First-principles data

Task: estimate the r2SCAN+rVV10 result for a lone Cu ad-atom on Ir(110) (remark: this method missed its lab check on barriers; the program warned about an electronic state; the slab's magnetism may be an artefact).
Answer: minimum activation energy for surface diffusion by hopping 0.654 eV, hopping barrier in the direction with the second-lowest diffusion barrier 1.261 eV and Ea for exchange with a surface atom 1.310 eV

Q: What does r2SCAN+rVV10 give for a single Mo adatom on Ru-substituted W(110) (Ru in 1/4 of the top layer) (remark: not checked against measurements; the added element's arrangement is assumed)?
A: The minimum activation energy for surface diffusion by hopping is 1.019 eV.

Task: estimate the RPBE result for a single Cu adatom on Co(0001) with Cr in a quarter of its top layer (remark: not checked against measurements; the added element's arrangement is assumed).
Answer: minimum activation energy for surface diffusion by hopping 0.304 eV

Q: What does RPBE give for a single Pt adatom on bare tetragonal W2N(001), of the β-Mo2N type (remark: the same calculation in r2SCAN+rVV10 missed its lab check on barriers; the surface is metastable, as it has a lower form)?
A: The minimum activation energy for surface diffusion by hopping is 1.480 eV and the hopping barrier in the direction with the second-lowest diffusion barrier is 1.616 eV.

Q: What does DFT (PBEsol) give for a single Mo adatom on Si-substituted Cu(100) (Si in 1/4 of the top layer) (remark: not checked against measurements; the adatom is metastable, as it's lower once it enters or rearranges the surface; functionals disagree on its spin; the added element's arrangement is assumed)?
A: The minimum activation energy for surface diffusion by hopping is 1.053 eV and the Ea for exchange with a surface atom is 0.121 eV.

Q: What does RPBE give for a lone ruthenium adatom on a pseudomorphic Ta monolayer film on Mo(110) (remark: not checked against measurements; the added element's arrangement is assumed)?
A: The minimum activation energy for surface diffusion by hopping is 0.682 eV.

Task: estimate the rev-vdW-DF2 result for an adsorbed Cu monomer on ML 1T-SnS2 (remark: the same calculation in r2SCAN+rVV10 missed its lab check on barriers).
Answer: minimum activation energy for surface diffusion by hopping 0.556 eV

Task: estimate the DFT (PBEsol) result for an adsorbed Ni monomer on ML 1T-HfS2 (remark: the same calculation in r2SCAN+rVV10 missed its lab check on barriers).
Answer: minimum activation energy for surface diffusion by hopping 1.122 eV